DFT results

Task: estimate the r²SCAN result for orthorhombic ordered Al0.5Ga0.5Sb (C222).
Answer: density of states within about 0.4 eV of the Fermi level 0.340 states/eV per atom

Q: What does DFT-LDA give for Ta2NbV3N6 (P-6)?
A: The density of states within about 0.4 eV of the Fermi level is 0.243 states/eV per atom.

Task: estimate the GGA-PBEsol result for a neutral H interstitial in C11b MoSi2 (27 atoms per supercell).
Answer: density of states within about 0.4 eV of the Fermi level 0.148 states/eV per atom

Task: estimate the DFT-LDA result for a B-for-N substitution (next to 3 Hf and 3 Ti) in rhombohedral Hf2Ti3CN4 (R-3m) (doped with 25% boron).
Answer: density of states within about 0.4 eV of the Fermi level 0.365 states/eV per atom

Q: What does r²SCAN give for a Mn-for-Al substitution in tetragonal Al2CoCu (P4/mmm) (doped with 25% manganese)?
A: The density of states within about 0.4 eV of the Fermi level is 0.331 states/eV per atom, the spin polarisation near the Fermi level is -1.84 %, the net spin moment of the cell is 5.797 μB and the largest spin moment on one atom is 3.635 μB.

Task: estimate the GGA-PBEsol result for a neutral P monovacancy in trigonal In3P2As (P-3m1) (24 atoms per supercell) (remark: doubtful).
Answer: density of states within about 0.4 eV of the Fermi level 0.361 states/eV per atom

Task: estimate the r²SCAN result for hexagonal NbS (P-6m2).
Answer: density of states within about 0.4 eV of the Fermi level 0.578 states/eV per atom

Q: What does LAK give for WMoGe2Si2 (P4mm)?
A: The density of states within about 0.4 eV of the Fermi level is 0.122 states/eV per atom.

Q: What does DFT-LDA give for Ti4CN (C2/m)?
A: The density of states within about 0.4 eV of the Fermi level is 0.622 states/eV per atom.

Q: What does GGA-PBEsol give for trigonal TaSi2C3 (P3m1)?
A: The density of states within about 0.4 eV of the Fermi level is 0.211 states/eV per atom.

Q: What does DFT-LDA give for Nb substituting for Mo in WMoC2 (Pmm2) (25% Nb)?
A: The density of states within about 0.4 eV of the Fermi level is 0.268 states/eV per atom.

Q: What does r2SCAN+rVV10 give for a neutral Rh-on-Cu antisite (site 1 of 2) in hexagonal IrRhCu6 (P-6m2) (24 atoms per supercell)?
A: The density of states within about 0.4 eV of the Fermi level is 0.837 states/eV per atom.

Task: estimate the GGA-PBE result for a neutral Au vacancy in AuSb2 (Pa-3) (24-atom cell).
Answer: density of states within about 0.4 eV of the Fermi level 0.476 states/eV per atom

Task: estimate the PW91 result for a neutral C monovacancy (site 2 of 3) in triclinic Si2GeC (P1) (36 atoms per supercell).
Answer: density of states within about 0.4 eV of the Fermi level 0.144 states/eV per atom

Task: estimate the r²SCAN result for trigonal ordered In0.5Al0.5As (P-3m1) (remark: doubtful).
Answer: density of states within about 0.4 eV of the Fermi level 0.325 states/eV per atom

Task: estimate the GGA-PBEsol result for a Nb-for-Ti substitution (site 1 of 2) in orthorhombic ordered TiSi0.75Ge0.25 (Pmmm) (doped with 25% niobium).
Answer: density of states within about 0.4 eV of the Fermi level 0.598 states/eV per atom